Computed values

compound	symmetry	case	functional	result
hexagonal As2Mg6Mn	P-62m	ε_[0001] = -0.75%, uniaxial	TPSS	net spin moment 0.42 μB/atom
rhombohedral AgCu	R-3m	ε_[0001] = +0.75%, uniaxial	vdW-DF-cx	V/N 14.4 Å³/atom
cubic AlCoMnTa	F-43m	-	HSE06	E_form -0.04 eV atom⁻¹
Rb5AgO2S	P4/mmm	-	MACE-MPA-0 (machine-learned potential)	shear modulus (VRH average) 10.37 GPa; Young's modulus (Voigt–Reuss–Hill average) 27.20 GPa; C11 43.59 GPa; C12 7.42 GPa; C13 14.51 GPa; C33 61.94 GPa